We ran PBEsol on HSE06 geometries on a Co_Y center in cubic yttrium sesquioxide (charge -2, spin 1, on the Y site with 6 O at a mean 2.28 Å, about C1 symmetry, nucleus: Y with 6 O at 2.23 to 2.34 Å, 3.28 Å from the atom with the most spin) (remark: hardly checked against measurements for such a metal; the isotropic part lacks core polarization) and found that its ⁸⁹Y isotropic hyperfine coupling constant is 3.94 MHz and its ⁸⁹Y dipolar hyperfine coupling constant T (A∥ = A_iso + 2T) is 0.15 MHz.